First-principles data

r²SCAN gives PdCrGeO6 in P4_2nm, no. 102 a shortest Ge–O bond length of 1.88 Å, a shortest Cr–O bond length of 1.90 Å and a shortest Pd–O bond length of 1.97 Å.
r²SCAN predicts that Ra2AcRuO6 in R-3, no. 148 has a shortest Ru–O bond length of 1.97 Å, a shortest Ac–O bond length of 2.43 Å and a shortest Ra–O bond length of 2.94 Å.